{"formula": "AlInPSb(010)", "sg": "P2_1/m", "case": "9.9 Å film", "xc": "GGA-PBEsol", "workfunction [eV]": 4.44}
{"formula": "CeSbTe(001)", "sg": "P4/nmm", "case": "9.0 Å film", "xc": "PBEsol+SOC", "workfunction [eV]": 4.45}
{"formula": "AgPSe(100)", "sg": "Pnma", "case": "6.1 Å film", "xc": "MS-PBEl", "workfunction [eV]": 4.38}
{"formula": "Zr-In compound ZrIn2", "case": "slab model of the (001) surface, about 14 Å thick, with Sn for the outermost In", "xc": "r²SCAN", "workfunction [eV]": 3.83}
{"formula": "Zr-Fe-Rh compound Zr3Fe2Rh", "case": "slab model of the (110) surface, about 9 Å thick ({110} on the underlying cubic axes), with Ni for the outermost Fe", "xc": "HSE12", "remark": "doubtful", "workfunction [eV]": 3.78}
{"formula": "hafnium zirconium carbide (Hf2Zr2C3)", "sg": "P-1", "case": "(001) surface, 5.6 Å film", "xc": "MS-B86bl", "workfunction [eV]": 2.80}
{"formula": "Sr-Ag-In compound SrAg5In", "case": "slab model of the (100) surface, about 7 Å thick", "xc": "HSE", "workfunction [eV]": 3.90}
{"formula": "Ru-Co-Ni compound RuCoNi2", "sg": "P-6m2", "case": "(11-20) surface, 3.8 Å film", "xc": "HISS", "remark": "doubtful: the run may have ended in a false, metastable or unconverged electronic or spin state", "workfunction [eV]": 4.15}
{"formula": "Mg2Zr2Zn", "sg": "I4/mmm", "case": "(001) surface, 10.3 Å film", "xc": "r2SCAN+D3(BJ)", "workfunction [eV]": 2.90}
{"formula": "PtNi2Cu5", "sg": "I4/mmm", "case": "(100) surface, 9.0 Å film", "xc": "r²SCAN", "workfunction [eV]": 4.92}
{"formula": "Co-Pt compound CoPt2", "sg": "I4_1/amd", "case": "(110) surface, 5.4 Å film", "xc": "r²SCAN", "workfunction [eV]": 5.07}
{"formula": "hafnium tungsten nitride (HfWN)", "sg": "P3m1", "case": "(11-20) surface, 6.2 Å film", "xc": "HSE", "workfunction [eV]": 3.18}
{"formula": "La2Pd6Zn", "sg": "P-3m1", "case": "(10-11) surface, 7.6 Å film", "xc": "BEEF-vdW", "workfunction [eV]": 3.15}
{"formula": "Nb-V-Fe compound NbVFe2", "sg": "P4/mmm", "case": "(110) surface, 7.9 Å film", "xc": "LDA", "remark": "doubtful", "workfunction [eV]": 4.40}
{"formula": "Mn2ZrGe2", "case": "(100) film, about 8 Å thick (on the ordered crystal's own axes), with Ti for the outermost Mn", "xc": "GGA-PBEsol", "workfunction [eV]": 4.61}
{"formula": "Au-Ag compound Au3Ag", "sg": "P6_3/mmc", "case": "(0001) surface, 4.8 Å film", "xc": "r2SCAN+rVV10", "remark": "doubtful", "workfunction [eV]": 5.28}